DFT (r2SCAN) run on amorphous Ga-Zn oxide (Ga:Zn = 1:1), 12 O atoms (those within 4 Å of the defect) at interstitial H (charge -1; as H on metal; nearest metals Zn at 1.6 Å, Zn at 1.7 Å, Ga at 2.8 Å, Ga at 3.3 Å and Zn at 3.4 Å) (remark: not checked against measurements; a learned potential made the glass; usually not the lowest form at this charge; includes a lasting rearrangement of the glass; without the cell's charged background, about 0.2 eV higher per unit of positive charge) finished: average initial-state O 1s BE shift vs. the same atoms in the defect-free cell = -0.20 eV
DFT (r2SCAN) run on amorphous indium gallium zinc oxide with an atomic ratio of In:Ga:Zn = 4:1:1, 11 non-hydroxyl O atoms (those within 4 Å of the defect) at interstitial H (charge -1; as a hydroxyl; nearest metals In at 2.4 Å, Ga at 2.5 Å, In at 2.5 Å, In at 2.6 Å and Zn at 2.7 Å) (remark: not checked against measurements; a learned potential made the glass; it may ionize in a larger cell; metals trap two of the electrons, and in HSE06 such forms are almost never as stable as charge +1; includes a lasting rearrangement of the glass; without the cell's charged background, about 0.2 eV higher per unit of positive charge) finished: average initial-state O 1s BE shift vs. the same atoms in the defect-free cell = 0.06 eV